Simulation summary

* bare NiSi(010), in the setting Pnma, whose b is the shortest axis, Cl atom (in Cl3OW; bonded to W) of reacted WOCl4 (split into Cl3OW (on Ni and Si) and Cl (on Si)), coverage 0.89 per nm²: r²SCAN ΔSCF on r²SCAN+rVV10 geometries (remark: its lab check passed, but had no case like this; the thin slab distorts; the surface is metastable, as it has a lower form; other products may be lower) EB(Cl 2p3/2) (EF = 0, calibrated to one experimental line) 198.45 eV
* polar orthorhombic (Pca21) HfO2 with Ba on 3.12% of the cation sites and compensating vacancies on 1.56% of the O sites, (001) film at -2% biaxial strain, one quasi-random Hf31BaO63 cell: LDA (remark: not checked against measurements) average clamped static dielectric constant 20.1, through-thickness static dielectric constant at fixed strain 21.4, tr(ε∞)/3 5.16, static dielectric constant for E ∥ a (long axis), clamped cell 18.1, static dielectric constant along b at fixed strain 20.9, low-frequency dielectric constant along [001], the polar axis, at constant strain 21.4
* diamond cubic Si (Fd-3m), Zn on Si's site next to Zn on Si's site, charge 0, spin 1, about D3d symmetry, nucleus: Si with 4 Si at 2.34 to 2.36 Å, 2.34 Å from the atom with the most spin, mean of 12 alike: HSE06 (remark: the ground state is unsure; probably depends on the cell's size; the isotropic part lacks core polarization) ²⁹Si Fermi contact term 1.95 MHz, anisotropic HF interaction constant b for ²⁹Si (defined by A∥ = a + 2b) -1.07 MHz
* reaction Mo(CO)5(PH3)(g) + e⁻ → Mo(CO)4(PH3)⁻(g) + CO⁺(g) + e⁻: r²SCAN-D4//ωB97X-D3(BJ) (remark: not checked against measurements) 0 K thermochemical limit for the reaction 13.89 eV